Task: estimate the PBEsol ΔSCF on r²SCAN+rVV10 geometries result for an I atom (bonded to Ni and Al of the surface) of reacted SiI4 (split into Si (on Al and Ni) and 4 × I (on Al and Ni)) on bare NiAl(110) surface (adsorbate coverage of 1.08 per nm²) (remark: its lab check passed, but had no case like this; other products may be lower).
Answer: Fermi-referenced I 3d5/2 XPS binding energy calibrated to a single measured peak 619.34 eV